First-principles data

transition-state theory on RPBE//r2SCAN+rVV10 gives the reaction O-Sb(OEt)2* + H2O + H2O → O-Sb(OH)(OEt)* + EtOH + H2O (co-reactant's ligand exchange; following O-H* + Sb(OEt)3 → O-Sb(OEt)2* + EtOH; the grafted Sb is bonded to one O of the surface) on α-cristobalite SiO2(101) with 4.9 single silanols per nm² (1.63 nm² cell) (remark: r2SCAN+rVV10 missed its lab check on barriers) a log10(k/s⁻¹) from the adsorbed state at 100 °C of -0.3, a log10(k/s⁻¹) from the adsorbed state at 200 °C of 2.3, a log10(k/s⁻¹) from the adsorbed state at 300 °C of 3.9 and a log10(k/s⁻¹) from the adsorbed state at 400 °C of 5.0.
RPBE//rev-vdW-DF2 predicts that the elementary step ScBr3* → ScBr2* + Br* on Al3Sc(111) (Al/Sc termination, Sc precoverage 10.3 nm⁻²) (surface cell area 1.16 nm²) has a transition-state energy relative to the gas-phase reactant of -2.98 eV and a ΔE_TS relative to the clean surface (gas-phase reference for both) of -1.76 eV.
LAK on r2SCAN geometries gives an O atom (bonded to 2 In and 2 Zn; 2.89 Å from the defect) at an O vacancy holding one H (charge +1; as H on metal; the missing O was bonded to 1 In and 3 Zn; nearest metals Zn at 1.7 Å, Zn at 2.2 Å, In at 2.2 Å, Zn at 2.5 Å and Zn at 3.2 Å) in amorphous In-Zn mixed oxide with a molar In-to-Zn ratio of 1:3 (remark: such values missed their lab check; a learned potential made the glass) a ¹⁷O C_Q of -2.80 MHz.
r2SCAN gives a Mn(W) center in ditungsten nitride (I41/amd, tetragonal) a q_Bader(Mn) of 0.83 e, a magnetic moment on the Mn atom of 3.52 μ_B, a relaxation volume of -0.3 Å3, a shortest manganese-nitrogen distance of 2.14 Å and a shortest manganese-tungsten distance of 2.77 Å.
r2SCAN predicts that barium titanate (P4mm, tetragonal) (tetragonal perovskite structure, tensile loading in the [101] direction, all other stress components relaxed) (remark: in r2SCAN the structure is unstable, or nearly so, even before it's strained; past the peak, where the crystal may have given way) has an ε_trans along [010] at ε_axial = +12.8% of -4.9 %.
DD-PBE0 on HSE06 geometries predicts that a Zr(Al) center in wurtzite aluminum nitride (P63mc, hexagonal) (charge -1, spin 1, about C3v symmetry, nucleus: Al with 4 N at 1.85 to 1.92 Å, 3.35 Å from the atom with the most spin, mean of 3 alike) (remark: the isotropic part lacks core polarization) has a ²⁷Al isotropic hyperfine coupling constant of 3.92 MHz and an axial part b of the aluminum-27 hyperfine interaction (A∥ = A_iso + 2b) of 0.26 MHz.
optB88-vdW//rev-vdW-DF2 gives CH3CCHC on the Al-terminated (10-11) surface of Ni2Al3 (remark: the same calculation in rev-vdW-DF2 missed its lab check) a reaction energy of formation from gaseous CH4 and gaseous H2 of 3.45 eV.
rev-vdW-DF2 predicts that AlH3(N(CH3)3) adsorbed on Al/Rh-terminated RhAl(110) precovered with 3.0 PF3 per nm² (1.01 nm² cell) has a q_Bader(ads) of 0.61 e, a Δφ on adsorption of -1.81 eV and a maximum harmonic vibrational wavenumber of the adsorbate of 3081 cm-1.
PBEsol on r2SCAN geometries predicts that interstitial Ru (Ru(i)) diffusion in zirconium disilicide (Cmcm, orthorhombic) (cell edges c, a, b in order of increasing length) (remark: not checked against measurements) has a migration energy along [100] of 3.49 eV, an upper bound on the migration barrier within the (010) plane of 3.59 eV, an E_m (3D), upper bound of 5.88 eV and a dissolution energy of Ru at the rate-limiting saddle point (reference: bulk ruthenium) of 2.82 eV.
LAK on r2SCAN geometries gives an O atom (bonded to 1 Ga and 3 Zn; to 1 Ga and 2 Zn without the defect; 3.87 Å from the defect) at an O vacancy (charge 0; the missing O was bonded to 1 Ga and 3 Zn; nearest metals Ga at 1.6 Å, Zn at 1.7 Å, Zn at 2.6 Å, Zn at 2.8 Å and Ga at 3.2 Å) in amorphous Ga-Zn mixed oxide with a molar Ga-to-Zn ratio of 1:5 (remark: such values missed their lab check; a learned potential made the glass) a ¹⁷O C_Q of 4.22 MHz.
rev-vdW-DF2 on r2SCAN+rVV10 geometries gives one He atom in Sc2O3 (amorphous) (at one cell's bottleneck, in a ring of 3 Sc and 3 O atoms, centred 1.82 Å from the nearest atom of the undisturbed glass, closest contact He to O 2.01 Å) (remark: not checked against measurements; a learned potential made the glass) a bottleneck energy of the easiest permeation path through the glass, relative to the permeant in vacuum of 1.72 eV and an energy barrier for diffusion along the easiest path through the glass (highest point minus lowest-energy site) of 1.04 eV.
PBEsol predicts that the band of the bend of OH bonded to Ga and In (mixed with the bend of OH bonded to two Zn; the 3rd highest in wavenumber of 4 such; one mode per cell) at the reacting site after the step O-H* + O-WF5* → (O)2WF4* + HF (earlier: WF6 binds at O-H and loses F as HF) on amorphous InGaZnO4 with 6.9 OH/nm² (cell area 1.2 nm²) (remark: such values missed their lab check in r2SCAN+rVV10; one small patch, and a learned potential made the glass; the product may have lower forms) has a harmonic wavenumber of 935 cm-1.